compound  symmetry  system  theory  remark  surface energy σ [J/m2]
alpha-sodium tetrahydroaluminate  -  (101) face, 9.0 Å film  DFT (PBEsol)  -  0.3
Ti4Ta4W3 intermetallic  C2/m  (110) face, 8.9 Å film  r²SCAN+SOC  doubtful: it includes the strain energy of another functional's geometry  2.7
CaRuO3 (calcium ruthenium trioxide)  R-3c  (11-20) face, 5.5 Å film  DFT (PBEsol)  -  1.1
rubidium rhodium fluoride (Rb2RhF6)  P-3m1  (11-20) face, 11.8 Å film  WC  doubtful: it includes the strain energy of another functional's geometry  0.3